| Formula | System | Functional | Remark | Result |
|---|---|---|---|---|
| amorphous InGaZnO4 (cooled at 270 K/ps) | O atom (bonded to 1 In, 1 Ga and 2 Zn; 2.97 Å from the defect) at an O vacancy holding two H (charge 0; as two H on metals; the missing O was bonded to 1 In, 1 Ga and 2 Zn; nearest metals Ga at 1.9 Å, Zn at 2.1 Å, Zn at 3.1 Å, In at 3.3 Å and In at 3.4 Å) | r2SCAN | such values missed their lab check; a learned potential made the glass; includes a lasting rearrangement of the glass; the sign means little, as η is near 1 | ¹⁷O quadrupole coupling constant (C_Q) 3.71 MHz; EFG asymmetry parameter η 0.98 |
| amorphous In-Ga-Zn oxide (In:Ga:Zn = 2:1:3) | O atom (bonded to 2 In and 2 Zn; 3.01 Å from the defect) at an O vacancy holding one H (charge -1; as H on metal; the missing O was bonded to 2 In and 2 Zn; nearest metals Zn at 1.9 Å, In at 1.9 Å, Zn at 2.3 Å, In at 2.6 Å and Zn at 3.7 Å) | HSE06 on r²SCAN geometries | such values missed their lab check; a learned potential made the glass; it may ionize in a larger cell; metals trap two of the electrons, and in HSE06 such forms are almost never as stable as charge +1; the sign means little, as η is near 1 | ¹⁷O quadrupole coupling constant (C_Q) -2.48 MHz |
| amorphous indium gallium oxide with an atomic In:Ga ratio of 3:1 | O atom (bonded to 2 In and 1 Ga; 3.01 Å from the defect) at an O vacancy (charge +2; the missing O was bonded to 3 In and 1 Ga; nearest metals In at 2.4 Å, In at 2.4 Å, In at 2.7 Å, Ga at 3.0 Å and Ga at 3.5 Å) | HSE06 on r²SCAN geometries | such values missed their lab check; a learned potential made the glass; includes a lasting rearrangement of the glass | ¹⁷O quadrupole coupling constant (C_Q) 5.48 MHz |
| amorphous indium zinc oxide with an atomic In:Zn ratio of 1:2 | O atom (of a hydroxyl; neighbours Zn at 2.07 Å (which has 4 O), In at 2.16 Å (5 O), In at 2.20 Å (6 O); H at 0.966 Å; 0.97 Å from the defect) at interstitial H (charge +1; as a hydroxyl; nearest metals Zn at 2.5 Å, Zn at 2.6 Å, In at 2.6 Å, In at 2.6 Å and Zn at 2.8 Å) | LAK on r²SCAN geometries | such values missed their lab check; a learned potential made the glass | ¹⁷O quadrupole coupling constant (C_Q) -7.14 MHz; EFG asymmetry parameter η 0.24 |
| a-In–Ga–Zn–O with cation ratio In:Ga:Zn = 1:1:2 | O atom (bonded to 1 In and 3 Zn; 3.52 Å from the defect) at interstitial H (charge +1; as a hydroxyl; nearest metals Ga at 2.3 Å, Zn at 2.4 Å, Zn at 2.5 Å, Zn at 2.6 Å and In at 3.1 Å) | r2SCAN | such values missed their lab check; a learned potential made the glass | ¹⁷O quadrupole coupling constant (C_Q) 2.32 MHz; EFG asymmetry parameter η 0.83 |
| a-In–Ga–Zn–O with cation ratio In:Ga:Zn = 1:1:4 | O atom (bonded to 4 Zn at 1.94 to 2.08 Å), defect-free, quenched sample 3 | LAK on r²SCAN geometries | such values missed their lab check; a learned potential made the glass | ¹⁷O quadrupole coupling constant (C_Q) 3.65 MHz |
| a-In–Ga–Zn–O with cation ratio In:Ga:Zn = 1:3:2 | O atom (bonded to 3 Ga at 1.85 to 1.94 Å), defect-free, quenched sample 5 | r²SCAN with semicore states | such values missed their lab check; a learned potential made the glass | ¹⁷O quadrupole coupling constant (C_Q) 5.04 MHz |
| a-In–Ga–Zn–O with cation ratio In:Ga:Zn = 2:1:2 | O atom (bonded to 2 In, 1 Ga and 1 Zn; 2.89 Å from the defect) at an O vacancy holding two H (charge +2; as one H on metal and a hydroxyl; the missing O was bonded to 3 In and 1 Ga; nearest metals Ga at 1.8 Å, In at 2.3 Å, In at 2.5 Å, In at 2.5 Å and Ga at 3.6 Å) | LAK on r²SCAN geometries | such values missed their lab check; a learned potential made the glass | ¹⁷O quadrupole coupling constant (C_Q) 2.86 MHz |
| a-In–Ga–Zn–O with cation ratio In:Ga:Zn = 3:1:1 | O atom (bonded to 2 In, 1 Ga and 1 Zn; 2.90 Å from the defect) at an O vacancy (charge +2; the missing O was bonded to 2 In, 1 Ga and 1 Zn; nearest metals Zn at 2.1 Å, In at 2.4 Å, Ga at 2.5 Å, In at 2.7 Å and Zn at 3.3 Å) | r2SCAN | such values missed their lab check; a learned potential made the glass; includes a lasting rearrangement of the glass | ¹⁷O quadrupole coupling constant (C_Q) 3.37 MHz; EFG asymmetry parameter η 0.39 |
| amorphous gallium zinc oxide with an atomic Ga:Zn ratio of 2:1 | O atom (neighbours Ga at 1.79 Å (which has 4 O), Ga at 1.82 Å (5 O); 3.53 Å from the defect) at an O vacancy holding one H (charge -1; as H on metal; the missing O was bonded to 2 Ga and 2 Zn; nearest metals Ga at 1.1 Å, Ga at 1.7 Å, Zn at 2.5 Å, Ga at 3.2 Å and Zn at 3.4 Å) | LAK on r²SCAN geometries | such values missed their lab check; a learned potential made the glass; metals trap two of the electrons, and in HSE06 such forms are almost never as stable as charge +1; includes a lasting rearrangement of the glass | ¹⁷O quadrupole coupling constant (C_Q) -4.32 MHz; EFG asymmetry parameter η 0.78 |
| amorphous In-Ga-Zn oxide (In:Ga:Zn = 2:2:1) | O atom (bonded to 2 In, 1 Ga and 1 Zn at 1.85 to 2.35 Å), defect-free, quenched sample 3 | r2SCAN | such values missed their lab check; a learned potential made the glass | ¹⁷O quadrupole coupling constant (C_Q) -1.92 MHz; EFG asymmetry parameter η 0.53 |
| amorphous indium zinc oxide with an atomic In:Zn ratio of 1:3 | O atom (bonded to 1 In and 3 Zn; 3.32 Å from the defect) at interstitial H (charge -1; as a hydroxyl; nearest metals Zn at 2.2 Å, Zn at 2.4 Å, Zn at 2.4 Å, In at 2.6 Å and Zn at 2.7 Å) | HSE06 on r²SCAN geometries | such values missed their lab check; a learned potential made the glass; it may ionize in a larger cell; metals trap two of the electrons, and in HSE06 such forms are almost never as stable as charge +1; includes a lasting rearrangement of the glass | ¹⁷O quadrupole coupling constant (C_Q) 2.24 MHz |
| amorphous In-Ga-Zn oxide (In:Ga:Zn = 5:1:6) | O atom (neighbours Zn at 1.95 Å (which has 4 O), Zn at 2.03 Å (4 O), Zn at 2.10 Å (4 O), In at 2.12 Å (4 O); 2.12 Å from the defect) at an O vacancy (charge +2; the missing O was bonded to 2 In and 2 Zn; nearest metals Zn at 2.0 Å, Zn at 2.4 Å, In at 2.4 Å, In at 2.7 Å and Zn at 3.0 Å) | r2SCAN | such values missed their lab check; a learned potential made the glass | ¹⁷O quadrupole coupling constant (C_Q) -1.49 MHz; EFG asymmetry parameter η 0.10 |
| a-In–Ga–Zn–O with cation ratio In:Ga:Zn = 1:3:6 | O atom (bonded to 1 Ga and 2 Zn at 1.83 to 1.95 Å), defect-free, quenched sample 2 | r²SCAN with semicore states | such values missed their lab check; a learned potential made the glass; the sign means little, as η is near 1 | ¹⁷O quadrupole coupling constant (C_Q) -4.02 MHz |
| amorphous indium zinc oxide with an atomic In:Zn ratio of 1:5 | O atom (bonded to 2 In and 2 Zn; 3.99 Å from the defect) at interstitial H (charge -1; as a hydroxyl; nearest metals Zn at 2.4 Å, Zn at 2.5 Å, In at 2.6 Å, Zn at 2.7 Å and In at 2.9 Å) | r2SCAN | such values missed their lab check; a learned potential made the glass; it may ionize in a larger cell; metals trap two of the electrons, and in HSE06 such forms are almost never as stable as charge +1 | ¹⁷O quadrupole coupling constant (C_Q) 4.16 MHz; EFG asymmetry parameter η 0.73 |
| amorphous indium gallium oxide with an atomic In:Ga ratio of 1:2 | O atom (bonded to 1 In and 2 Ga; 3.91 Å from the defect) at interstitial H (charge -1; as H on metal; nearest metals Ga at 1.5 Å, Ga at 2.2 Å, Ga at 2.8 Å, Ga at 3.1 Å and Ga at 3.7 Å) | LAK on r²SCAN geometries | such values missed their lab check; a learned potential made the glass; usually not the lowest form at this charge; includes a lasting rearrangement of the glass | ¹⁷O quadrupole coupling constant (C_Q) 4.36 MHz |
| a-In–Ga–Zn–O with cation ratio In:Ga:Zn = 3:1:2 | O atom (bonded to 3 In and 1 Zn at 1.94 to 2.26 Å), defect-free, quenched sample 7 | HSE06 on r²SCAN geometries | such values missed their lab check; a learned potential made the glass | ¹⁷O quadrupole coupling constant (C_Q) -2.43 MHz |
| amorphous gallium zinc oxide with an atomic Ga:Zn ratio of 5:1 | O atom (bonded to 1 Ga and 2 Zn; to 2 Ga and 2 Zn without the defect; 2.67 Å from the defect) at an O vacancy holding two H (charge +2; as one H on metal and a hydroxyl; the missing O was bonded to 2 Ga and 2 Zn; nearest metals Ga at 1.8 Å, Zn at 2.2 Å, Ga at 2.3 Å, Zn at 2.5 Å and Ga at 3.2 Å) | HSE06 on r²SCAN geometries | such values missed their lab check; a learned potential made the glass | ¹⁷O quadrupole coupling constant (C_Q) -4.50 MHz |
| amorphous Ga2O3 | O atom (bonded to 3 Ga; 2.82 Å from the defect) at an O vacancy (charge +2; the missing O was bonded to 3 Ga; nearest metals Ga at 2.3 Å, Ga at 2.4 Å, Ga at 2.7 Å, Ga at 3.0 Å and Ga at 3.3 Å) | r2SCAN | such values missed their lab check; a learned potential made the glass | ¹⁷O quadrupole coupling constant (C_Q) 5.43 MHz; EFG asymmetry parameter η 0.73 |
| amorphous gallium zinc oxide with an atomic Ga:Zn ratio of 1:2 | O atom (bonded to 1 Ga and 3 Zn; 3.95 Å from the defect) at interstitial H (charge -1; as H on metal; nearest metals Zn at 1.6 Å, Zn at 1.8 Å, Ga at 2.8 Å, Ga at 2.9 Å and Ga at 3.1 Å) | r2SCAN | such values missed their lab check; a learned potential made the glass; usually not the lowest form at this charge | ¹⁷O quadrupole coupling constant (C_Q) -2.87 MHz; EFG asymmetry parameter η 0.66 |
| amorphous gallium zinc oxide with an atomic Ga:Zn ratio of 1:1 | O atom (bonded to 4 Zn at 1.90 to 2.01 Å), defect-free, quenched sample 1 | LAK on r²SCAN geometries | such values missed their lab check; a learned potential made the glass | ¹⁷O quadrupole coupling constant (C_Q) -1.40 MHz |
| amorphous In2O3 | O atom (bonded to 4 In; 3.69 Å from the defect) at interstitial H (charge -1; as a hydroxyl; nearest metals In at 2.9 Å, In at 2.9 Å, In at 2.9 Å, In at 3.0 Å and In at 3.0 Å) | r2SCAN | such values missed their lab check; a learned potential made the glass; it may ionize in a larger cell; metals trap two of the electrons, and in HSE06 such forms are almost never as stable as charge +1; includes a lasting rearrangement of the glass | ¹⁷O quadrupole coupling constant (C_Q) -2.83 MHz; EFG asymmetry parameter η 0.52 |
| amorphous In-Ga-Zn oxide (In:Ga:Zn = 2:3:1) | O atom (bonded to 2 In and 2 Ga; 3.99 Å from the defect) at interstitial H (charge -1; as H on metal; nearest metals Ga at 1.8 Å, In at 2.0 Å, Ga at 2.8 Å, Ga at 3.0 Å and Ga at 3.2 Å) | LAK on r²SCAN geometries | such values missed their lab check; a learned potential made the glass; usually not the lowest form at this charge | ¹⁷O quadrupole coupling constant (C_Q) 2.19 MHz |
| a-In–Ga–Zn–O with cation ratio In:Ga:Zn = 5:1:3 | O atom (bonded to 4 In; 2.70 Å from the defect) at interstitial H (charge -1; as H on metal; nearest metals In at 1.8 Å, In at 2.1 Å, Zn at 2.3 Å, In at 3.2 Å and In at 3.3 Å) | LAK on r²SCAN geometries | such values missed their lab check; a learned potential made the glass; usually not the lowest form at this charge; includes a lasting rearrangement of the glass | ¹⁷O quadrupole coupling constant (C_Q) 2.96 MHz |
| a-In–Ga–Zn–O with cation ratio In:Ga:Zn = 10:1:1 | O atom (neighbours In at 2.11 Å (which has 6 O), In at 2.12 Å (4 O), Zn at 2.13 Å (4 O), In at 2.28 Å (3 O); 3.35 Å from the defect) at an O vacancy (charge 0; the missing O was bonded to 3 In; nearest metals In at 1.3 Å, In at 1.9 Å, In at 2.5 Å, In at 3.6 Å and In at 3.6 Å) | LAK on r²SCAN geometries | such values missed their lab check; a learned potential made the glass; includes a lasting rearrangement of the glass; the sign means little, as η is near 1 | ¹⁷O quadrupole coupling constant (C_Q) -2.24 MHz; EFG asymmetry parameter η 0.97 |
| amorphous indium zinc oxide with an atomic In:Zn ratio of 1:1 | O atom (bonded to 3 In and 1 Zn; 3.86 Å from the defect) at interstitial H (charge -1; as a hydroxyl; nearest metals Zn at 2.5 Å, Zn at 2.5 Å, Zn at 2.6 Å, In at 2.6 Å and In at 2.6 Å) | r2SCAN | such values missed their lab check; a learned potential made the glass; metals trap two of the electrons, and in HSE06 such forms are almost never as stable as charge +1 | ¹⁷O quadrupole coupling constant (C_Q) 2.38 MHz; EFG asymmetry parameter η 0.39 |
| amorphous In-Ga oxide (In:Ga = 1:1) | O atom (bonded to 2 In and 2 Ga; 3.60 Å from the defect) at an O vacancy (charge +2; the missing O was bonded to 1 In and 2 Ga; nearest metals Ga at 1.8 Å, In at 2.3 Å, Ga at 2.7 Å, Ga at 2.8 Å and In at 3.2 Å) | HSE06 on r²SCAN geometries | such values missed their lab check; a learned potential made the glass; includes a lasting rearrangement of the glass | ¹⁷O quadrupole coupling constant (C_Q) 2.67 MHz |
| a-In–Ga–Zn–O with cation ratio In:Ga:Zn = 3:2:1 | O atom (bonded to 1 In and 2 Ga; to 2 In and 2 Ga without the defect; 2.13 Å from the defect) at an O vacancy (charge +2; the missing O was bonded to 2 In and 1 Ga; nearest metals In at 2.2 Å, Ga at 2.3 Å, In at 2.6 Å, In at 3.0 Å and Ga at 3.4 Å) | r2SCAN | such values missed their lab check; a learned potential made the glass | ¹⁷O quadrupole coupling constant (C_Q) 4.83 MHz; EFG asymmetry parameter η 0.39 |
| amorphous indium gallium oxide with an atomic In:Ga ratio of 2:1 | O atom (bonded to 3 In and 1 Ga; 3.69 Å from the defect) at an O vacancy holding two H (charge +2; as one H on metal and a hydroxyl; the missing O was bonded to 4 In; nearest metals In at 2.1 Å, In at 2.2 Å, In at 2.3 Å, In at 2.6 Å and In at 3.6 Å) | r2SCAN | such values missed their lab check; a learned potential made the glass | ¹⁷O quadrupole coupling constant (C_Q) -1.61 MHz; EFG asymmetry parameter η 0.26 |